Computed values

1. ordered Ge0.5Si0.5O2(010) surface (space group Pc), film thickness 21.2 Å: r2SCAN calculated smallest direct gap 3.550 eV
2. Ca4PBr5 (space group C2/m): PBEsol calculated smallest direct gap 1.959 eV
3. ordered AlP0.6As0.4 (space group C2): HISS calculated smallest direct gap 2.911 eV, hole mass (harmonic mean over directions) 0.320 m_e
4. ordered AlP0.5Sb0.5(110) surface (space group I-42d), film thickness 4.1 Å: LDA calculated smallest direct gap 1.919 eV
5. RbCu2I3(100) surface (space group Pnma), film thickness 13.9 Å: HSE12s calculated smallest direct gap 3.740 eV
6. MgBe2S3(010) surface (space group Cc), film thickness 5.5 Å: HSE06 calculated smallest direct gap 3.938 eV
7. chalcopyrite CuBSe2(110) surface (space group I-42d), film thickness 5.6 Å: HSE06 calculated smallest direct gap 1.935 eV
8. CsRbSb2S4(100) surface (space group C2), film thickness 11.8 Å: HSEsol calculated smallest direct gap 2.519 eV
9. ordered In0.5Ga0.5As(100) surface (space group P-4m2), film thickness 14.5 Å: HISS calculated smallest direct gap 1.458 eV; vs experiment: In0.5Ga0.5As (alloy, F-43m): band gap 0.72 eV (polycrystal, 300 K, direct, n = 5e16 to 2.5e18 cm-3, photoconductivity)
10. AuInTe2 (space group I-42m): LDA calculated smallest direct gap 1.055 eV
11. RbSnCl3 (space group Amm2): HSE06 calculated smallest direct gap 1.223 eV, hole mass (harmonic mean over directions) 0.108 m_e
12. CsRbTe3 (space group Cmc21), (110) surface, 6.8 Å film: LDA calculated smallest direct gap 1.083 eV
13. CuInTe2(100) surface (space group Pmn2_1), film thickness 11.0 Å: HISS+SOC calculated smallest direct gap 1.375 eV; vs experiment: bulk CuInTe2 (chalcopyrite, I-42d): band gap 0.95 eV (298 K)
14. KBaSb(110) surface (space group F-43m), film thickness 8.6 Å: HSE06 calculated smallest direct gap 1.233 eV
15. InGa3Te2Se2 (space group Cm): rev-vdW-DF2 (remark: doubtful: the gap is so narrow that the bands may be crossed or inverted) calculated smallest direct gap 0.215 eV
16. AlBAs2 (space group R3m): HISS calculated smallest direct gap 1.743 eV